Calculated properties

According to vdW-DF, Li substituting for Ni (site 3 of 4) in Ti2Co3Ni4Al5 (P4mm) (25% Li) has a density of states N(E) averaged over approximately EF ± 0.4 eV of 0.673 states/eV per atom, a spin polarisation near the Fermi level of 2.81 %, a net spin magnetic moment per cell of 0.377 μB and a highest spin magnetic moment among all atomic sites of 0.306 μB.
According to DFT (PBEsol), the (100) surface of CaPtAl (Pnma) (3.5 Å film) has a WF of 3.60 eV.
At the r2SCAN meta-GGA level, a gallium-on-aluminum substitution (Ga_Al) (next to 6 Al and 6 Zn) in Zn2Al3 (P-3m1) (1 in every 21 substituted) shows a density of states N(E) averaged over approximately EF ± 0.4 eV of 0.327 states/eV per atom.
At the HISS+SOC level, a (100)-oriented surface of ScTaCo2Bi2 (Pmn21) (slab thickness = 8.6 Å) shows an IP of 4.37 eV.
According to DFT (PBEsol), a neutral missing fluorine atom (V_F) in Na2RuF6 (P-31m) (27-atom supercell) has a density of states N(E) averaged over approximately EF ± 0.4 eV of 0.464 states/eV per atom, a spin polarisation near the Fermi level of -97.62 %, a net spin magnetic moment per cell of 7 μB and a highest spin magnetic moment among all atomic sites of 1.985 μB.
At the DFT (PBEsol) level, a (010)-oriented surface of WMoGe4 (Cmmm) (slab thickness = 12.3 Å) shows a density of states N(E) averaged over approximately EF ± 0.2 eV of 0.653 states/eV per atom.
According to DFT (PBEsol), La2CoRhO6 (R-3) has a density of states N(E) averaged over approximately EF ± 0.2 eV of 0.680 states/eV per atom, a spin polarisation near the Fermi level of -76.72 % and a highest spin magnetic moment among all atomic sites of 2.607 μB.
At the DFT (PBEsol) level, LaCoIrGe2 (I-4m2) shows a calculated bandgap energy of 0.00 eV.